Simulation summary

r²SCAN+rVV10 gives KAgTe [P63/mmc] (remark: without LO-TO splitting) a top zone-centre optical mode of 148 cm⁻¹.

r2SCAN gives V2BiYO8 [I-4, no. 82] a volume per atom of 12.2 Å³/atom.

r2SCAN gives Li5Zr2N4 [P-3m1] a width of the transparency window above the lowest plasmon of 1.48 eV, a spectral width of the hyperbolic region of 0.88 eV, a C* (CIE L*C*h) of 10, a lightness in CIE L*a*b* colour space of 49, a red–green coordinate a* of -1 and a b* of -10.

r²SCAN+U predicts that perovskite CrTlO3 has a smallest energy separation to the next band among states near the valence band maximum of 0.04 eV, a minimum eigenvalue of the hole effective-mass tensor of 2.33 m_0, a largest principal effective mass of holes of 4.80 m_0, a splitting between the top two valence bands at the VBM of 0.15 eV, an energy of the lowest opposite-spin conduction state above the conduction band minimum of 0.00 eV and a splitting between the spin-up and spin-down valence band maxima of 0.00 eV.

r2SCAN gives Cd2MgSr [Fm-3m, no. 225] a magnetization M of 0.00 Bohr magnetons per atom.

r²SCAN+rVV10 predicts that LiI [P63mc] has a lowest optical phonon frequency at Γ of 31 cm⁻¹ and an ω_max(Γ) with LO–TO splitting of 340 cm⁻¹.

r²SCAN+rVV10 gives BiAgS2 [R-3m, no. 166] a lowest optical phonon frequency at Γ of 65 cm⁻¹, an ω_max(Γ) with LO–TO splitting of 258 cm⁻¹ and an average frequency ω_avg of the polar lattice vibrations of 91 cm⁻¹.

r²SCAN+rVV10 gives Ba2CsI4Cl [I4/mcm, no. 140] an ε(0) of 13.2.

r2SCAN predicts that PdLiNaTe2 [Cmc2_1, no. 36] has a ΔHf of -0.79 eV atom⁻¹.

r2SCAN predicts that GaMgCa2N3 [Cm, no. 8] has a magnetization M of 0.00 Bohr magnetons per atom.

r2SCAN gives Na2HPO4 [Pmn2_1, no. 31] a hydrostatic piezoelectric strain constant of 3.7 pC/N, a lowest principal piezoelectric d coefficient (E ∥ polar axis) of -3.6 pC/N, a maximum shear piezoelectric coefficient of 12.9 pC/N and a max. thickness-shear k² of 6.3 %.

r2SCAN gives KSbP2S6 [Pc, no. 7] a density of 2.68 g/cm3, an energy relative to competing phases of 11 meV atom⁻¹ and a cohesive energy (E_coh) of 3.36 eV atom⁻¹.